Computed values

tetragonal ordered CuIn₀.₅Ga₀.₅Te₂ (I-42m, #121) / SCAN / formation energy: -0.30 eV/atom
rhombohedral Ga₄HgSb₄Te (R3m, #160), uniaxial strain ∥ [11-20]: -1% / PET-OMat-S (machine-learned potential) (remark: without LO-TO splitting) / highest zone-center phonon frequency: 210 cm-1
SiGeO4 (I-4) / DFT-PBEsol / volume: 15.4 Å³/atom
BaPt3Ga4 (P4/mmm) / DFT (LDA) / density of states within about 0.2 eV of the Fermi level: 0.464 states/eV per atom